Calculated properties

* SnIn2Ni6Sb in Pmm2: LDA mean density of states in a window of roughly ±0.4 eV centred on E_F 0.614 states/eV per atom
* Ti3Ru8Al5 in I4mm: r2SCAN+D3(BJ) mean density of states in a window of roughly ±0.4 eV centred on E_F 0.633 states/eV per atom
* Y2LuSc3Pd6 in Immm: LDA mean density of states in a window of roughly ±0.4 eV centred on E_F 0.692 states/eV per atom
* TiV2Sn in P42/mmc, neutral V-on-Ti antisite, 32-atom cell: r2SCAN mean density of states in a window of roughly ±0.4 eV centred on E_F 1.265 states/eV per atom
* HoB12 in Fm-3m: OFR2 mean density of states in a window of roughly ±0.4 eV centred on E_F 0.311 states/eV per atom, spin polarization near the Fermi level -78.08 %, maximum atom-resolved spin moment 3.730 μB
* Pt2Ti2S3Se5 in Pm, substitutional chlorine impurity at the sulfur site (site 3 of 3), 16.7% Cl doping: rev-vdW-DF2 mean density of states in a window of roughly ±0.4 eV centred on E_F 0.391 states/eV per atom
* SnTiS4 in P21/c: r2SCAN mean density of states in a window of roughly ±0.4 eV centred on E_F 0.305 states/eV per atom
* NiSi in Pmmn, substitutional aluminum impurity at the nickel site, 1 of 16 replaced: N12 mean density of states in a window of roughly ±0.4 eV centred on E_F 0.362 states/eV per atom